First-principles data

DFT-LDA predicts that ZrO2, tetragonal, S.G. P42/nmc, N on 3.12% of anion sites, compensating O vacancies on 1.56% of O sites (coherent with the polar phase's (001) plane at +2% biaxial strain, in its own energetically preferred orientation, Zr32O61N2 simulation cell) (remark: the same calculation in r2SCAN+rVV10 missed its lab check; the tetragonal cell is distorted, and is tetragonal only on average) has an energy relative to the polar Pca21 film of -12.8 meV per formula unit.

HSE06 on r2SCAN+rVV10 geometries predicts that antipolar orthorhombic (Pbca) ZrO2 with Ce on 12.5% of the cation sites (clamped to the polar phase's (001) plane at 0% biaxial strain, in its own lowest orientation, one quasi-random Zr28Ce4O64 cell) (remark: not checked against measurements) has an energy relative to the polar Pca21 film of 3.0 meV per formula unit.